Simulation summary

With DFT (PBE), we obtain for rhombohedral Al4P2AsSb (R3m) a v_t (polycrystal) of 3.486 km/s and a Debye temperature Θ_D from the average sound velocity of 401.6 K.
With DFT (PBE), we obtain for a (111) slab of cubic Ti (Fm-3m) (slab thickness = 4.7 Å) a surface formation energy of 1.78 J/m². Experiment gives Ti (phase not stated) a mean surface energy of 1.7 J/m² (high temperature, printed temperature unit doubtful).